Within PBEsol, the W adatom on Si-terminated W5Si3-type W5Si3(110) (surface reconstruction not considered) (remark: not checked against measurements; its lowest form is W on Si's site plus Si adatom; another, rearranged cut of this plane is lower) is found to have an effective formation energy (against the bulk, stoichiometric crystal at 300 °C) of 1.27 eV.
the isolated neutral Si–Os diatomic system (lowest electronic state found, positive when Os carries the partial positive charge) was studied in scalar-relativistic r2SCAN, where its dipole moment (0.25 Å apart) equals -0.77 D, its dipole moment (0.3 Å apart) equals -2.60 D, its dipole moment (0.35 Å apart) equals -2.54 D, its dipole moment (0.4 Å apart) equals -1.02 D, its dipole moment (0.45 Å apart) equals -0.08 D and its dipole moment (0.5 Å apart) equals 0.03 D.
gaseous BeS (name: beryllium monosulfide) was studied in ωB97M-V//ωB97X-D3(BJ), where its change in the cation's energy on relaxing from the neutral's geometry equals -0.13 eV and its change in the anion's energy on relaxing from the neutral's geometry equals -0.06 eV.
Within B2GP-PLYP-D3(BJ)//ωB97X-D3(BJ), gaseous MoO2Cl2(NHMe2) (name: dichloro(dimethylamine)dioxomolybdenum) (remark: not checked against measurements) is found to have an adiabatic ionization energy (the cation is in loosely held pieces) of 8.66 eV, a vertical electron affinity of 1.25 eV, an adiabatic electron affinity of 1.91 eV and an anion vertical detachment energy of 2.11 eV.
Within harmonic transition-state theory on optB88-vdW//rev-vdW-DF2, the dissociation of adsorbed SiO into adsorbed O and adsorbed Si on the Si-terminated TaSi₂(10-12) surface (remark: the same calculation in rev-vdW-DF2 missed its lab check on barriers) is found to have a log10 of the forward rate constant in s⁻¹ (200 °C) of 8.8, a log10 of the forward rate constant in s⁻¹ (300 °C) of 9.5, a log10 of the forward rate constant in s⁻¹ (400 °C) of 10.0 and a log10 of the reaction probability per collision from the gas (300 °C) of 0.0.
Within transition-state theory on r2SCAN+rVV10, the reaction O-H* + AlMe2(OiPr) → O-AlMe2* + iPrOH (AlMe2(OiPr) = isopropoxodimethylaluminium) at a full inhibitor layer of acetic acid (bound by AcOH + OH* → C2H3O2* + H2O; 3.4 per nm²), less one molecule per cell, on amorphous SiO₂ with 4.1×10¹⁴ OH/cm² (in-plane cell area 1.45 nm², pressure of the gas 10 Pa) (remark: not checked against measurements; one patch of a glass that a learned potential made; the slab has a lower form; with estimated vibrations) is found to have a log10 of the rate constant of desorption of the gaseous product in s⁻¹ (250 °C) of 8.0 and a log10 of the reaction probability per collision (250 °C) of 0.0.
Within r2SCAN+rVV10, the reaction Ru(tmm)(CO)3 → Ru(tmm)(CO)2* + CO (Ru(tmm)(CO)3 = tricarbonyl(trimethylenemethane)ruthenium) at a full inhibitor layer of acetic acid (bound by AcOH + OH* → C2H3O2* + H2O; 3.9 per nm²) on amorphous Ta₂O₅ with 4.7×10¹⁴ OH/cm² (cell footprint 1.27 nm²) (remark: not checked against measurements; one patch of a glass that a learned potential made; the reference layer relaxed to a lower form; the separated products may be too high; the slab has a lower form) is found to have a reaction energy (from the separated reactants to the separated products) of 0.62 eV.
Within r2SCAN + T-matrix and Boltzmann transport, a substitutional Fe dopant (Fe_C) in C in Fd-3m (neutral, defect concentration 1 × 10²⁰ cm⁻³) (remark: this method missed its lab check) is found to have a lattice thermal conductivity at 300 K (free paths limited by boundaries to 20 nm) of 63.3 W/(m K), a lattice thermal conductivity at 300 K (free paths limited by boundaries to 100 nm) of 171 W/(m K) and a lattice thermal conductivity at 300 K (free paths limited by boundaries to 1000 nm) of 333 W/(m K).